DFT results

We ran DD-r2SCANH with spin-orbit coupling on monoclinic PbTi₃O₇ in P2₁/m and found that its smallest vertical gap relative to the band gap Eg, both from DD-r2SCANH is 0.36 eV.